Calculated properties

Calculations on a single ruthenium adatom on the (100) surface of copper with quarter-monolayer nitrogen coverage with r²SCAN+rVV10 (remark: this method missed its lab check on metal adatoms; the added element's arrangement is assumed) yield an adsorption energy from the free atom (negative if bound) of -4.576 eV.
With r²SCAN+rVV10, we obtain for a silver adatom on tantalum (110) (remark: this method missed its lab check on metal adatoms) an adsorption energy from the free atom (negative if bound) of -3.476 eV.
Calculations on a single Cu adatom on bare NiSi(010), in the setting Pnma, whose b is the shortest axis with RPBE (remark: the same calculation in r2SCAN+rVV10 missed its lab check on metal adatoms; the adatom is metastable, as it's lower once it enters or rearranges the surface; the thin slab distorts; the surface is metastable, as it has a lower form) yield an adsorption energy from the free atom (negative if bound) of -3.202 eV.
With RPBE, we obtain for a hydrogen adatom on aluminum (111) (remark: not checked against measurements) an adsorption energy from the free atom (negative if bound) of -2.018 eV.
Calculations on a single copper adatom on a bare GaAs(110) surface with HSE06+D3(BJ)//r²SCAN+rVV10 (remark: the same calculation in r2SCAN+rVV10 missed its lab check on metal adatoms; the adatom is metastable, as it's lower once it enters or rearranges the surface) yield an adsorption energy from the free atom (negative if bound) of -2.108 eV.
Calculations on an isolated Pd atom on H–Si(111) with one H bonded to every outermost Si atom with HSE06+D3(BJ)//r²SCAN+rVV10 (remark: the same calculation in r2SCAN+rVV10 missed its lab check on metal adatoms; it lies within the top layers, so is no ordinary adatom) yield an adsorption energy from the free atom (negative if bound) of -3.043 eV.
With RPBE, we obtain for a single Ru adatom on Co(0001) with In in a quarter of its top layer (remark: the same calculation in r2SCAN+rVV10 missed its lab check on metal adatoms; the adatom is metastable, as it's lower once it enters or rearranges the surface; the added element's arrangement is assumed) an adsorption energy from the free atom (negative if bound) of -4.482 eV.
With r²SCAN+rVV10, we obtain for a single Cu adatom on Ru(0001) under 3% of biaxial compression (remark: this method missed its lab check on metal adatoms) an adsorption energy from the free atom (negative if bound) of -3.581 eV.
With DFT (PBEsol), we obtain for one Ir adatom on Ir(111) with substitutional Cr at x = 0.25 in the first atomic layer (remark: the same calculation in r2SCAN+rVV10 missed its lab check on metal adatoms; the added element's arrangement is assumed) an adsorption energy from the free atom (negative if bound) of -6.867 eV.
Calculations on a single gold adatom on a bare AlN(10-10) surface with HSE06+D3(BJ)//r²SCAN+rVV10 (remark: the same calculation in r2SCAN+rVV10 missed its lab check on metal adatoms) yield an adsorption energy from the free atom (negative if bound) of -2.191 eV.
With DFT (PBEsol), we obtain for a single Mo adatom on W(110) with Cu in a quarter of its top layer (remark: the same calculation in r2SCAN+rVV10 missed its lab check on metal adatoms; the added element's arrangement is assumed) an adsorption energy from the free atom (negative if bound) of -6.172 eV.
With DFT (PBEsol), we obtain for a single arsenic adatom on a bare InAs(110) surface (remark: not checked against measurements) an adsorption energy from the free atom (negative if bound) of -2.212 eV.
Calculations on a single adatom of Rh on a one-layer-thick MoS2 sheet with rev-vdW-DF2 (remark: the same calculation in r2SCAN+rVV10 missed its lab check on metal adatoms) yield an adsorption energy from the free atom (negative if bound) of -3.281 eV.
With DFT (PBEsol), we obtain for a single Pd adatom on the Pd(100) surface (remark: the same calculation in r2SCAN+rVV10 missed its lab check on metal adatoms) an adsorption energy from the free atom (negative if bound) of -3.772 eV.
Calculations on a single tantalum atom on the TiN(111) surface capped by a full NH monolayer at the lattice sites of the next nitrogen layer with rev-vdW-DF2 (remark: the same calculation in r2SCAN+rVV10 missed its lab check on metal adatoms; the adatom is metastable, as it's lower once it enters or rearranges the surface; it has partly or wholly broken a bond of the surface; an idealized termination) yield an adsorption energy from the free atom (negative if bound) of -7.802 eV.
With HSE06+D3(BJ)//r²SCAN+rVV10, we obtain for a single Rh adatom on bare wurtzite ZnO(10-10) (remark: the same calculation in r2SCAN+rVV10 missed its lab check on metal adatoms) an adsorption energy from the free atom (negative if bound) of -1.989 eV.
Calculations on a single Fe adatom on Ag(111) with RPBE (remark: the same calculation in r2SCAN+rVV10 missed its lab check on metal adatoms) yield an adsorption energy from the free atom (negative if bound) of -1.798 eV.
Calculations on a single W adatom on Mo(110) with In in a quarter of its top layer with r²SCAN+rVV10 (remark: this method missed its lab check on metal adatoms; the added element's arrangement is assumed) yield an adsorption energy from the free atom (negative if bound) of -6.175 eV.
With RPBE, we obtain for an isolated Ir adatom on Ti(0001) under 1.5% biaxial tensile strain (remark: the same calculation in r2SCAN+rVV10 missed its lab check on metal adatoms) an adsorption energy from the free atom (negative if bound) of -7.655 eV.
Calculations on a single Rh adatom on Rh(111) with Ru in a quarter of its top layer with RPBE (remark: the same calculation in r2SCAN+rVV10 missed its lab check on metal adatoms; the added element's arrangement is assumed) yield an adsorption energy from the free atom (negative if bound) of -3.957 eV.
With rev-vdW-DF2, we obtain for a single F adatom on monolayer WSe2 (remark: not checked against measurements) an adsorption energy from the free atom (negative if bound) of -1.903 eV.